Fe-Ni compound Fe$_5$Ni$_4$ in I4/mmm, No. 139 | r2SCAN+DMFT at 600 K with a fixed double counting | relative change in ρ at one-tenth of the assumed scattering rate: 7 % | S²σ (paramagnetic, DMFT, T = 600 K): 0.0 μW/(cm K²) | paramagnetic DMFT electronic thermal conductivity at 600 K: 20.2 W/(m K)